r2SCAN ΔSCF on r2SCAN+rVV10 geometries gives a surface Ru atom (bonded to 6 Al and 4 Ru, and to C of the adsorbate; 0.1 Å above the adsorbate-free surface's top heavy atom; one of 2 alike) beside intact adsorbed CH2 on RuAl(110) (clean surface) (adsorbed at an areal density of 1.00/nm²) (remark: its lab check passed, but had no case like this) a ΔE<sub>B</sub>(Ru 3d5/2) relative to the substrate line of 0.30 eV, a Ru 3d5/2 CLS in the initial-state approximation, relative to the substrate peak of 0.34 eV and a final-state term of ΔE<sub>B</sub>(Ru 3d5/2) relative to the substrate peak of -0.04 eV.